{"formula": "dizirconium silicide", "sg": "I4/mcm", "xc": "GGA-PBEsol", "a-axis lattice constant [Å]": 6.554, "c-axis length [Å]": 5.261, "crystal density [g/cm3]": 6.187, "mean NN distance [Å]": 2.743, "smallest interatomic separation [Å]": 2.631, "observed": "a = 6.609 Å (tetragonal), density 5.99 g/cm³"}
{"formula": "Fe2As", "sg": "P4/nmm", "case": "Ni substituting for Fe (12-fold site), 1 in 16", "xc": "r²SCAN", "remark": "doubtful: it includes the strain energy of another functional's geometry", "ΔE_sub [eV]": -0.07}
{"formula": "ScIn3Ga2Al2O12", "sg": "R3", "xc": "MACE-MPA-0+D3(BJ) (machine-learned potential)", "Voigt–Reuss–Hill shear modulus [GPa]": 85.21, "Young's modulus (Voigt–Reuss–Hill average) [GPa]": 219.4, "elastic stiffness constant C11 [GPa]": 338.0, "elastic stiffness constant C12 [GPa]": 155.2, "elastic stiffness constant C13 [GPa]": 96.54, "elastic stiffness constant C33 [GPa]": 226.2}
{"formula": "SnSiGeO6", "sg": "P1", "case": "point defect Va(O)^0 (site 5 of 6), 27-atom cell, from the pure elements", "xc": "WC", "remark": "doubtful: it includes the strain energy of another functional's geometry", "E_form [eV]": 2.33}
{"formula": "arsenic telluride", "sg": "C2/m", "case": "2D sheet, 2 layers", "xc": "HSE", "theoretical smallest valence-to-conduction band gap at the same k-point [eV]": 0.840, "observed": "bulk As2Te3 (monoclinic, C2/m): band gap 1.0 eV (0 K)"}
{"formula": "ordered In0.5Ga0.5As0.5Sb0.5", "sg": "R3m", "xc": "GGA-PBE", "theoretical E_gap (HOMO-LUMO) [eV]": 0.000}
{"formula": "vanadium chloride (V2Cl)", "sg": "C222", "case": "(001) slab, 11.5 Å film", "xc": "GGA-PBE", "density of electronic states g(E) within roughly 0.2 eV on either side of the Fermi level [states/eV per atom]": 1.704}
{"formula": "hafnium tin sulfide (HfSn2S6)", "sg": "C2/m", "case": "2D sheet, 2 layers", "xc": "PBE+D3(BJ)", "mean NN distance [Å]": 2.561, "thickness t measured between outermost atomic centres [Å]": 8.808, "mean layer spacing [Å]": 5.849}